Calculations on a free-standing (110) film of 8 cation layers cut from monoclinic (P21/c) Hf0.5Zr0.5O2 (Hf and Zr in alternate planes, with 3 HF taken up on each face per 38 Å² cell) with r²SCAN+rVV10 (remark: not checked against measurements; sensitive to the arrangement of H) yield an effective coordination number in cation layer 7 (counted from the face with the higher vacuum level) of 6.8 and an effective coordination number in cation layer 8 (counted from the face with the higher vacuum level) of 6.4.